Q: What does TASK give for a ScSi(001) slab (Pnma) (7.9 Å film)?
A: The mean density of states in a window of roughly ±0.2 eV centred on EF is 0.627 states/eV per atom.

Task: estimate the PBEsol result for a ZrCo₂Ni₄(101) slab (I4/mmm) (11.0 Å film).
Answer: mean density of states in a window of roughly ±0.2 eV centred on EF 1.211 states/eV per atom, degree of spin polarisation around EF -48.78 % and largest atomic spin magnetic moment 1.674 μB

Q: What does r2SCAN give for a Heusler ScPd₂Pb(110) slab (9.3 Å film)?
A: The mean density of states in a window of roughly ±0.2 eV centred on EF is 0.568 states/eV per atom.

Task: estimate the r2SCAN result for a Ti₂Pd₂In(100) slab (P4/mbm) (11.0 Å film).
Answer: mean density of states in a window of roughly ±0.2 eV centred on EF 1.026 states/eV per atom

Q: What does HSE06 give for CoPd3 (P4/mmm)?
A: The mean density of states in a window of roughly ±0.2 eV centred on EF is 0.302 states/eV per atom, the degree of spin polarisation around EF is -19.24 % and the largest atomic spin magnetic moment is 2.471 μB.
In experiments on CoPd3 (phase not stated), the ordered moment is 2 μB (for Co, neutron diffraction).

Q: What does WC give for Nb3Ag2 (I4/mmm)?
A: The mean density of states in a window of roughly ±0.2 eV centred on EF is 0.670 states/eV per atom.

Q: What does HSE06 give for a TiTa₂Nb₆(001) slab (C2/m) (10.0 Å film)?
A: The mean density of states in a window of roughly ±0.2 eV centred on EF is 1.034 states/eV per atom.

Task: estimate the TM result for the (110) surface of Hf3Au5 (P4/mmm) (12.4 Å film).
Answer: mean density of states in a window of roughly ±0.2 eV centred on EF 0.580 states/eV per atom